DFT results

| compound | space group | method | enthalpy of formation [eV/atom] |
|---|---|---|---|
| La2PuRb3Te6 | C2/m | r²SCAN+rVV10 | -1.65 |
| KO6Ru2 | P-31m | r2SCAN meta-GGA | -1.19 |